{"formula": "CaAl₂ZrO₆", "sg": "Imm2", "xc": "DFT-PBE", "computed direct band gap [eV]": 3.688}
{"formula": "Ni₄Ag₅Sn₃", "sg": "P3m1", "xc": "vdW-DF2", "density of states within about 0.4 eV of the Fermi energy [states/eV per atom]": 0.519}
{"formula": "InGa₂Al₂As₅", "sg": "Cm", "xc": "HSE06@PBE", "computed direct band gap [eV]": 1.497}
{"formula": "ordered ZnSe₀.₄Te₀.₆", "sg": "R3m", "xc": "hybrid DFT (HSE06)", "computed direct band gap [eV]": 1.431}
{"formula": "Nb₂CSi", "sg": "R3̄m", "xc": "DFT-PBE", "volume [A^3/atom]": 14}
{"formula": "In₂CTe", "sg": "R3m", "case": "+1% isotropic strain within the (0001) plane", "xc": "DFT-PBE", "remark": "without LO-TO splitting", "highest-frequency Γ mode without LO–TO splitting [1/cm]": 477}
{"formula": "ZnCd₅Te₆", "sg": "P31m", "xc": "WC", "formation energy from the elements [eV/atom]": -0.3}
{"formula": "L12 Ni₃Pt", "sg": "Pm3̄m", "xc": "WC", "remark": "doubtful", "average Fermi velocity [10⁵ m/s]": 2.380}
{"formula": "Cu2GaInO4", "sg": "P-3m1", "xc": "DFT-PBEsol", "elastic stiffness c33 [GPa]": 414.4, "elastic stiffness c44 [GPa]": 22.54, "Poisson's ratio (Voigt–Reuss–Hill average)": 0.364, "isotropic aggregate V_P [km/s]": 5.672, "speed of sound (shear waves, polycrystal) [km/s]": 2.621, "Debye temperature from elastic wave velocities [K]": 380.8}
{"formula": "PtAu", "sg": "Pm3̄m", "xc": "revPBE", "remark": "doubtful: it includes the strain energy of another functional's geometry", "relative energy E_rel vs. the CuPt-type polymorph [meV per atom]": 90.33}
{"formula": "ordered Ge₀.₇₅Si₀.₂₅", "sg": "P4̄m2", "case": "ε_[001] = +2%, uniaxial", "xc": "DFT (r2SCAN)", "volume [A^3/atom]": 22}
{"formula": "ordered WS₁.₅Se₀.₅", "case": "sheet, +2% uniaxial strain along the shortest lattice vector", "xc": "DFT (LDA)", "remark": "doubtful", "EA [eV]": 3.8}
{"formula": "LaMg₂Al₃", "sg": "P6/mmm", "xc": "DFT-PBEsol", "incompressibility [GPa]": 60}
{"formula": "CaTiAsBr", "sg": "Pmm2", "case": "fixed CaTiAsI cell", "xc": "DFT-PBEsol", "⟨d_NN⟩ [Å]": 2.653, "average nearest-neighbor distance at the 4-coordinate Br site [Å]": 2.840}
{"formula": "MnFeNi", "sg": "Imm2", "case": "+2.4% isotropic strain within the (001) plane", "xc": "vdW-DF-cx", "remark": "doubtful", "computed bandgap [eV]": 0.0}
{"formula": "rock-salt SnS", "sg": "Fm-3m", "xc": "DFT-PBEsol", "remark": "without LO-TO splitting", "highest-frequency Γ mode without LO–TO splitting [1/cm]": 39}